DFT results

Compound; Case; Theory; Remark; Nuclear quadrupole coupling constant C_Q of ¹⁷O [MHz]
a-InGaZnO4 (low density, 5.24 g/cc); O atom (bonded to 1 In and 2 Ga at 1.85 to 2.09 Å), melt-quench model no. 5, without defects; r2SCAN with semicore states; "such values missed their lab check; a learned potential made the glass"; 5.42